First-principles data

[DFT (PBEsol)] CsNa2S4Ta (I-42m): static dielectric constant = 7.6